Calculated properties

PtCa₂I₂ (space group R-3m, no. 166) by r2SCAN meta-GGA -> heat of formation -1.35 eV per atom
Cs5(N3)Cl4 (space group P4/mmm) by r²SCAN+rVV10 -> heat of formation -1.64 eV per atom
Pd₄RbGe₃ (space group P4/mmm, no. 123) by r2SCAN meta-GGA -> heat of formation -0.35 eV per atom
NaBiW2O8 (space group I-4) by r2SCAN meta-GGA -> heat of formation -2.16 eV per atom
Si₇AsH₇ (space group P1, no. 1) by r²SCAN+rVV10 -> heat of formation 0.02 eV per atom
KScCl3 (space group P63/mmc) by r²SCAN+rVV10 -> heat of formation -2.27 eV per atom
Mg2Hg2In (space group I4mm), no spin by r2SCAN meta-GGA -> heat of formation -0.14 eV per atom
Zr₂LiS₄ (space group P2/m, no. 10) by r2SCAN meta-GGA -> heat of formation -1.79 eV per atom